The (110) surface of SrCaMgP2 (space group Cmc21) (8.2 Å film) was studied in HSE06, where its theoretical band-gap energy equals 1.46 eV.